Calculated properties

formula; case; functional; remark; ¹¹⁵In C_Q [MHz]
amorphous In-Ga-Zn oxide (In:Ga:Zn = 4:2:3); "In atom (bonded to 5 O; to 6 O without the defect; 2.87 Å from the defect) at interstitial H (charge -1; as a hydroxyl; nearest metals In at 2.3 Å, Zn at 2.5 Å, In at 2.6 Å, Zn at 2.8 Å and In at 2.9 Å)"; LAK on r²SCAN geometries; "such values missed their lab check, which had only other elements; a learned potential made the glass; metals trap two of the electrons, and in HSE06 such forms are almost never as stable as charge +1; includes a lasting rearrangement of the glass"; 147
amorphous In-Ga oxide (In:Ga = 1:2); "In atom (bonded to 5 O; 3.81 Å from the defect) at an O vacancy (charge +2; the missing O was bonded to 4 In; nearest metals In at 2.0 Å, In at 2.2 Å, In at 2.5 Å, Ga at 3.2 Å and In at 3.5 Å)"; HSE06 on r²SCAN geometries; "such values missed their lab check, which had only other elements; a learned potential made the glass; includes a lasting rearrangement of the glass; the sign means little, as η is near 1"; 213